Simulation summary

According to DFT (r2SCAN), As2NbNi4 [P4_2/mnm, No. 136] has an absorption cross section per unit volume of a small sphere in water from 400 to 700 nm of 15 μm²/μm³ and an absorption cross section per unit volume of a small sphere in water from 700 to 1350 nm of 5.6 μm²/μm³.
At the DFT (r2SCAN) level, Ba3O6Zr2 [I4/mmm, No. 139] shows an absorption cross section per unit volume of a small sphere in water from 400 to 700 nm of 5.2 μm²/μm³ and an absorption cross section per unit volume of a small sphere in water from 700 to 1350 nm of 11 μm²/μm³.
At the DFT (r2SCAN) level, Mo7V5 [C2/m, No. 12] shows an absorption cross section per unit volume of a small sphere in water from 400 to 700 nm of 10 μm²/μm³ and an absorption cross section per unit volume of a small sphere in water from 700 to 1350 nm of 3.7 μm²/μm³.
According to r²SCAN+rVV10, La3OZn [Cmcm, No. 63] has an absorption cross section per unit volume of a small sphere in water from 400 to 700 nm of 28 μm²/μm³ and an absorption cross section per unit volume of a small sphere in water from 700 to 1350 nm of 4.3 μm²/μm³.
At the DFT (r2SCAN) level, AuCu6Zn12 [R-3, No. 148] shows an absorption cross section per unit volume of a small sphere in water from 400 to 700 nm of 13 μm²/μm³ and an absorption cross section per unit volume of a small sphere in water from 700 to 1350 nm of 2.8 μm²/μm³.
According to DFT (r2SCAN), Ir2Rh3W [Pmmn, No. 59] has an absorption cross section per unit volume of a small sphere in water from 400 to 700 nm of 8.0 μm²/μm³ and an absorption cross section per unit volume of a small sphere in water from 700 to 1350 nm of 2.7 μm²/μm³.
According to DFT (r2SCAN), InIrO8Sc2 [Cmmm, No. 65] has an absorption cross section per unit volume of a small sphere in water from 400 to 700 nm of 29 μm²/μm³ and an absorption cross section per unit volume of a small sphere in water from 700 to 1350 nm of 6.0 μm²/μm³.
At the DFT (r2SCAN) level, BaLa2N4Nb [Cmcm, No. 63] shows an absorption cross section per unit volume of a small sphere in water from 400 to 700 nm of 4.4 μm²/μm³ and an absorption cross section per unit volume of a small sphere in water from 700 to 1350 nm of 17 μm²/μm³.
At the DFT (r2SCAN) level, Pa3Pd2Si4 [C2/m, No. 12] shows an absorption cross section per unit volume of a small sphere in water from 400 to 700 nm of 15 μm²/μm³ and an absorption cross section per unit volume of a small sphere in water from 700 to 1350 nm of 5.2 μm²/μm³.
According to r²SCAN+U, Cu3HoMn4O12 [Im-3, No. 204] has an absorption cross section per unit volume of a small sphere in water from 400 to 700 nm of 7.6 μm²/μm³ and an absorption cross section per unit volume of a small sphere in water from 700 to 1350 nm of 3.4 μm²/μm³.
According to DFT (r2SCAN), Er2Ni12P7 [P-6, No. 174] has an absorption cross section per unit volume of a small sphere in water from 400 to 700 nm of 18 μm²/μm³ and an absorption cross section per unit volume of a small sphere in water from 700 to 1350 nm of 6.3 μm²/μm³.
According to DFT (r2SCAN), BCePt3 [P4mm, No. 99] has an absorption cross section per unit volume of a small sphere in water from 400 to 700 nm of 12 μm²/μm³ and an absorption cross section per unit volume of a small sphere in water from 700 to 1350 nm of 3.2 μm²/μm³.
According to DFT (r2SCAN), Li2PdAuCd4 [P4/mmm] has an absorption cross section per unit volume of a small sphere in water from 400 to 700 nm of 29 μm²/μm³ and an absorption cross section per unit volume of a small sphere in water from 700 to 1350 nm of 1.6 μm²/μm³.
According to DFT (r2SCAN), Au4InSn12 [Im-3, No. 204] has an absorption cross section per unit volume of a small sphere in water from 400 to 700 nm of 9.4 μm²/μm³ and an absorption cross section per unit volume of a small sphere in water from 700 to 1350 nm of 2.8 μm²/μm³.
According to DFT (r2SCAN), GaNY2Zr [P4/mmm, No. 123] has an absorption cross section per unit volume of a small sphere in water from 400 to 700 nm of 14 μm²/μm³ and an absorption cross section per unit volume of a small sphere in water from 700 to 1350 nm of 3.9 μm²/μm³.
At the DFT (r2SCAN) level, Nb2RhPd [P4/mmm] shows an absorption cross section per unit volume of a small sphere in water from 400 to 700 nm of 12 μm²/μm³ and an absorption cross section per unit volume of a small sphere in water from 700 to 1350 nm of 3.7 μm²/μm³.